Computed values

C4H4I2HgN2 in C2/c by r2SCAN+D3(BJ) → bulk modulus 9 GPa
Rh2Pt2Cu3 in C2/m by DFT-PBEsol → bulk modulus 228 GPa